Simulation summary

At the HSE06 on r2SCAN geometries level, α-Ga2O3 (R-3c) with Ce on 3.12% of the Ga sites (1.3×10²¹ cm⁻³) (periodic array of neutral dopants, at the undoped r2SCAN lattice, no spin-orbit coupling) (remark: not checked against measurements; the valence band edge is ill-defined) shows a calculated mean energy of the majority-spin Ce f level in the gap (above the valence band edge) of 3.71 eV, a calculated bottom of the majority-spin Ce f level in the gap (above the valence band edge) of 3.71 eV, a calculated top of the majority-spin Ce f level in the gap (above the valence band edge) of 3.71 eV, a filling of the majority-spin Ce f level in the gap of 100 % and a share on Ce of the majority-spin Ce f level in the gap of 98 %.